DFT results

When rhombohedral LaCu3 [R-3m] is calculated with PBEsol (remark: without LO-TO splitting), the highest optical phonon frequency at Γ is 227 1/cm. We ran r2SCAN on rhombohedral Sn4SSeTe2 [R3m] (+2.4% isotropic strain within the (11-20) plane) and found that its volume per atom is 30.5 Å3/atom. We ran HSE06 on Y4Sc2C3 [C2/m] and found that its theoretical energy band gap is 0.00 eV. When tetragonal Hg2TeS [P-4m2] is calculated with HSE06 (remark: doubtful: it includes the strain energy of another functional's geometry), the energy of mixing ΔE_mix (reference states: HgTe and HgS, both in space group F-43m) is 33.20 meV per atom. When rhombohedral Ga2Al3P3As2 [R3m] (biaxially strained by +1% in the (0001) plane, cell otherwise fixed) is calculated with HSEsol, the theoretical energy band gap is 1.88 eV. When Li3PS3 [R3m] is calculated with r2SCAN, the ΔEf is -1.07 eV atom⁻¹. When monoclinic La6Al3Ga2Ge [C2] is calculated with HSE06, the ΔEf is -0.65 eV atom⁻¹. We ran MACE-MPA-0+D3(BJ) (machine-learned potential) on orthorhombic K2ZnSe2 [Ibam] and found that its volume per atom is 28.6 Å3/atom.